DFT results

Task: estimate the RPBE on rescaled rev-vdW-DF2 geometries result for outward diffusion of H at the Al-terminated θ-CuAl2(001) surface (the most weakly bound atom of an adsorbed layer of 9.6 H atoms/nm² (7 per cell), with the others left on the surface, from its most stable site 2.15 to 5 Å deep to that up to 2.15 Å deep) (remark: not checked against measurements; a lower minimum on the inner side makes the barrier from there higher; the saddle leads to a state with another adatom moved; not the effective barrier, as the route passes a lower minimum that would trap the atom).
Answer: energy of the saddle point relative to the starting site, without zero-point energy 0.33 eV

Q: What does rev-vdW-DF2 give for near-surface outward diffusion of atomic N in the Al-terminated RuAl(100) slab (weakest-bound N_ads of 7 per cell (9.8 atoms nm⁻²), starting 2.15–4.3 Å below the surface and ending in the first 2.15 Å below it, both at minimum-energy sites, coadsorbates staying on the surface) (remark: not checked against measurements; the saddle leads to a state with another adatom moved; not the effective barrier, as the route passes a lower minimum that would trap the atom)?
A: The energy of the saddle point relative to the starting site, without zero-point energy is 1.71 eV.

Task: estimate the BEEF-vdW on rescaled rev-vdW-DF2 geometries result for O diffusion into the Al/Co-terminated CoAl(110) surface (4.4 at./nm² of adsorbed O (3 per simulation cell), weakest-bound atom migrating from the shallower (≤ 2.15 Å) to the deeper (2.15–4.3 Å) subsurface region, most stable site in each, others as surface spectators) (remark: not checked against measurements; not the effective barrier, as the route passes a lower minimum that would trap the atom).
Answer: energy of the saddle point relative to the starting site, without zero-point energy 1.51 eV

Q: What does BEEF-vdW on rescaled rev-vdW-DF2 geometries give for outdiffusion of atomic sulfur at the nickel/silicon-terminated NiSi(111) surface (axis setting b < a < c, 1.3 S atoms nm⁻², from the most stable site in the 2.15–4.3 Å depth window to that in the 0–2.15 Å window) (remark: not checked against measurements; a host atom moved far off its site; metastable, as a structure with a displaced host atom lies over 1 eV lower; the saddle leads to a state with a displaced host atom; not the effective barrier, as the route passes a lower minimum that would trap the atom)?
A: The energy of the saddle point relative to the starting site, without zero-point energy is -0.02 eV.

Task: estimate the rev-vdW-DF2 result for inward migration of C at the NiAl(100) surface with Al termination (1.5 × 10¹⁴ C atoms/cm², migration from the most favorable site no deeper than 2.15 Å to the most favorable one 2.15–4.3 Å deep) (remark: not checked against measurements; a host atom moved far off its site; metastable, as a structure with a displaced host atom lies lower; not the effective barrier, as the route passes a lower minimum that would trap the atom).
Answer: energy of the saddle point relative to the starting site, without zero-point energy 0.70 eV

Task: estimate the r²SCAN+rVV10 on rescaled rev-vdW-DF2 geometries result for fluorine outdiffusion at the iridium (111) surface (the most weakly bound atom of an adsorbed layer of 10.3 F atoms/nm² (6 per cell), with the others left on the surface, from its most stable site 2.15 to 4.3 Å deep to that on the surface) (remark: not checked against measurements; the saddle leads to a state with a displaced host atom; not the effective barrier, as the route passes a lower minimum that would trap the atom).
Answer: energy of the saddle point relative to the starting site, without zero-point energy 0.04 eV

Q: What does rev-vdW-DF2 give for inward diffusion of O at the Al-terminated Al3Ta(110) surface (the most weakly bound atom of an adsorbed layer of 4.3 O atoms/nm² (3 per cell), with the others left on the surface, from its most stable site up to 2.15 Å deep to that 2.15 to 5 Å deep) (remark: not checked against measurements; not the effective barrier, as the route passes a lower minimum that would trap the atom)?
A: The energy of the saddle point relative to the starting site, without zero-point energy is 1.08 eV.

Q: What does BEEF-vdW on rescaled rev-vdW-DF2 geometries give for penetration of atomic sulfur into the silicon-terminated (112) surface of tetragonal-phase WSi2 (1.2 × 10¹⁴ S atoms/cm², migration from the most favorable site no deeper than 2.15 Å to the most favorable one 2.15–4.3 Å deep) (remark: not checked against measurements; metastable, as a structure with a displaced host atom lies over 1 eV lower; a lower route may have been missed; the saddle leads to a state with a displaced host atom; not the effective barrier, as the route passes a lower minimum that would trap the atom)?
A: The energy of the saddle point relative to the starting site, without zero-point energy is 2.24 eV.

Task: estimate the r²SCAN+rVV10 on rescaled rev-vdW-DF2 geometries result for outward diffusion of P at the Si-terminated Mo3Si(110) surface (1.5 P atoms/nm², from its most stable site up to 2.15 Å deep to that on the surface) (remark: not checked against measurements; a host atom moved far off its site; metastable, as a structure with a displaced host atom lies lower; the saddle leads to a state with a displaced host atom; not the effective barrier, as the route passes a lower minimum that would trap the atom).
Answer: energy of the saddle point relative to the starting site, without zero-point energy 0.19 eV

Q: What does BEEF-vdW on rescaled rev-vdW-DF2 geometries give for near-surface diffusion of atomic O into the Rh(111) slab (5.3 at./nm² of adsorbed O (3 per simulation cell), weakest-bound atom migrating from the shallower (≤ 2.15 Å) to the deeper (2.15–4.3 Å) subsurface region, most stable site in each, others as surface spectators) (remark: not checked against measurements; not the effective barrier, as the route passes a lower minimum that would trap the atom)?
A: The energy of the saddle point relative to the starting site, without zero-point energy is 2.28 eV.

Q: What does BEEF-vdW on rescaled rev-vdW-DF2 geometries give for near-surface outward diffusion of atomic Cl in the Si-terminated PtSi(011) slab (axes b < a < c, 1.3 Cl atoms/nm², from its most stable site 2.37 to 4.73 Å deep to that on the surface) (remark: not checked against measurements; metastable, as a structure with a displaced host atom lies lower; the saddle leads to a state with a displaced host atom; not the effective barrier, as the route passes a lower minimum that would trap the atom)?
A: The energy of the saddle point relative to the starting site, without zero-point energy is 0.19 eV.

Task: estimate the BEEF-vdW on rescaled rev-vdW-DF2 geometries result for inward diffusion of S at the Sc-terminated ScSi(010) surface (axes c < a < b, 1.7 S atoms/nm², from its most stable site up to 2.15 Å deep to that 2.15 to 4.3 Å deep) (remark: not checked against measurements; run without spin, though it may be magnetic; metastable, as a structure with a displaced host atom lies over 1 eV lower; a whole plane shifted sideways, so it may depend on the slab's size; a lower route may have been missed; the saddle leads to a state with a displaced host atom; not the effective barrier, as the route passes a lower minimum that would trap the atom).
Answer: energy of the saddle point relative to the starting site, without zero-point energy 0.02 eV

Task: estimate the RPBE on rescaled rev-vdW-DF2 geometries result for outward diffusion of N at the stepped Ru(10-15) surface (the most weakly bound atom of an adsorbed layer of 4.9 N atoms/nm² (5 per cell), with the others left on the surface, from its most stable site 2.15 to 4.3 Å deep to that up to 2.15 Å deep) (remark: not checked against measurements; not the effective barrier, as the route passes a lower minimum that would trap the atom).
Answer: energy of the saddle point relative to the starting site, without zero-point energy 1.04 eV

Task: estimate the BEEF-vdW on rescaled rev-vdW-DF2 geometries result for inward migration of O at the NbSi2(10-12) surface with Si termination (9.8 at./nm² of adsorbed O (10 per simulation cell), weakest-bound atom migrating from the shallower (≤ 2.15 Å) to the deeper (2.15–4.3 Å) subsurface region, most stable site in each, others as surface spectators) (remark: not checked against measurements; the layer reconstructs the surface, and other reconstructions may be lower; metastable, as a structure with another adatom moved lies lower; not the effective barrier, as the route passes a lower minimum that would trap the atom).
Answer: energy of the saddle point relative to the starting site, without zero-point energy 3.33 eV

Q: What does r²SCAN+rVV10 on rescaled rev-vdW-DF2 geometries give for inward diffusion of F at the Si-terminated (10-11) facet of the hexagonal phase of MoSi2 (5.6 at./nm² of adsorbed F (4 per simulation cell), weakest-bound atom migrating from the shallower (≤ 2.15 Å) to the deeper (2.15–4.3 Å) subsurface region, most stable site in each, others as surface spectators) (remark: not checked against measurements; metastable, as a structure with a displaced host atom lies lower; the saddle leads to a state with a displaced host atom; not the effective barrier, as the route passes a lower minimum that would trap the atom)?
A: The energy of the saddle point relative to the starting site, without zero-point energy is 0.47 eV.

Task: estimate the BEEF-vdW on rescaled rev-vdW-DF2 geometries result for boron outdiffusion at the molybdenum (100) surface (1.3 B/nm², most stable site at 2.15–4.3 Å depth → most stable site at depth ≤ 2.15 Å) (remark: not checked against measurements; not the effective barrier, as the route passes a lower minimum that would trap the atom).
Answer: energy of the saddle point relative to the starting site, without zero-point energy 1.42 eV